DFT results

HSE06+D3 run on 12H-CdI2 [P-3m1], sheet, 2 layers finished: calculated electronic band gap = 3.4 eV [expt.: bulk CdI2 (phase not stated): band gap 3.1 eV (bulk)]
HSE06 run on monoclinic SrPt₂SnAs [P2₁/m, No. 11], (010) face, 4.5 Å thick finished: calculated electronic band gap = 0.0 eV
HSE06 run on CdZnS2 [Pmc21], (110) surface, 6.8 Å film finished: calculated electronic band gap = 3.0 eV
r2SCAN run on Sc3HfZr2Ir6 [Cmmm] finished: calculated electronic band gap = 0.0 eV
HSE06 run on monoclinic Ti₈C₃N₂ [C2/m, No. 12], (110) face, 5.1 Å thick finished: calculated electronic band gap = 0.0 eV
r2SCAN run on CaPtH4, (001) film, about 10 Å thick (on the ordered crystal's own axes), with Br for the outermost H finished: calculated electronic band gap = 0.0 eV
rVV10 run on monoclinic Ga₃SeS₂ [Cm, No. 8], 2D sheet, 2L finished: calculated electronic band gap = 1.3 eV
HSE06 run on hexagonal Hf₃O [P6₃22, No. 182], (112̄0) face, 13.8 Å thick finished: calculated electronic band gap = 0.0 eV